{"compound": "In2PS", "space_group": "Amm2, orthorhombic", "method": "DFT-r2SCAN", "crystal density [g/cm³]": 4.36, "E_compound − E_competing phases [meV/atom]": 36, "E_coh [eV atom⁻¹]": 3.29}